{"compound": "RuAuZn2", "space_group": "P4/mmm", "system": "neutral antisite Au on the Ru sublattice, vs. pure elements, 32 atoms/cell", "method": "optB88-vdW", "remark": "doubtful: it includes the strain energy of another functional's geometry", "formation energy E_f [eV]": 0.0}